r2SCAN gives GaAlInB₅N₈ in Pm (remark: doubtful: the cell and its end members may not have kept one structure) a GaAl₂B₅N₈–GaIn₂B₅N₈ mixing energy (Pm endmembers as reference) of 97.84 meV/atom.